Simulation summary

formula; space group; theory; E − E_anatase [meV per atom]
cubic titanium dioxide; #225; r²SCAN; 276.2